We ran HSE06 with spin–orbit coupling on GaAsSb (Sb fraction 0.5625)/In0.3125Al0.6875As0.5Sb0.5, coherently strained to (001)-oriented InP and found that its conduction-band edge of In0.3125Al0.6875As0.5Sb0.5 above that of GaAs0.4375Sb0.5625 is 0.477 eV, its valence-band edge of GaAs0.4375Sb0.5625 above that of In0.3125Al0.6875As0.5Sb0.5 is 0.224 eV, its computed band gap Eg of GaAs0.4375Sb0.5625 is 0.693 eV and its computed band gap Eg of In0.3125Al0.6875As0.5Sb0.5 is 1.39 eV.
When Mo0.25W0.75Se2 on PtTe2 is calculated with r2SCAN+rVV10 with HSE06 band edges (remark: this method failed a lab check: barrier for holes), the valence-band edge of PtTe2 above that of Mo0.25W0.75Se2 is 0.801 eV.
We ran r2SCAN meta-GGA on a Ni3Ge/Si(100) Schottky contact and found that its interfacial energy per unit area (γ_int) is 0.155 J m-2.
When Fm-3m Rh(110) on Pnnm InS(010), fit 4 is calculated with r2SCAN+rVV10, the minimum interfacial distance is 2.17 angstrom and the interface dipole potential step ΔV is -1.20 eV.
We ran r2SCAN+rVV10 with HSE06 band edges on Ba3Nb2O8(01-12) with a Nd2O2Se(01-11) overlayer (remark: 4f levels left out) and found that its valence-band edge of Nd2O2Se above that of Ba3Nb2O8 is 2.63 eV and its conduction-band edge of Nd2O2Se above that of Ba3Nb2O8 is -0.573 eV.
When Ir(001)/Zr-terminated SrZrO3(010) is calculated with r2SCAN+rVV10 with HSE06 band edges, the electron barrier height is 2.75 eV.
When hexagonal MnFeGa (0001) in P6_3/mmc is calculated with r2SCAN meta-GGA (remark: perhaps lowered by a distortion), the surface formation energy is 1.63 J m-2.
We ran r2SCAN+rVV10 on a CdAs2(100)/rhombohedral Al2O3(0001) stack and found that its work of separation is 0.910 J m-2, its minimum interfacial distance is 2.32 angstrom and its interface dipole potential step ΔV is 1.38 eV.
We ran r2SCAN+rVV10 with HSE06 band edges on Pnma YCuS2(100) on F-43m InP(110) and found that its valence-band edge of YCuS2 above that of InP is -0.851 eV and its conduction-band edge of YCuS2 above that of InP is 0.418 eV.
We ran r2SCAN+rVV10 on an AlTi4N3(0001)/ZnTe(100) stack and found that its minimum interfacial distance is 2.60 angstrom and its interface dipole potential step ΔV is 1.07 eV.
When a TaAs2(20-1)/SrF2(111) stack, fit 2 is calculated with r2SCAN+rVV10, the minimum interfacial distance is 2.13 angstrom and the interface dipole potential step ΔV is 1.28 eV.
We ran r2SCAN+rVV10 on a CoSi(100)/Ge(100) stack and found that its minimum interfacial distance is 2.27 angstrom and its interface dipole potential step ΔV is 0.124 eV.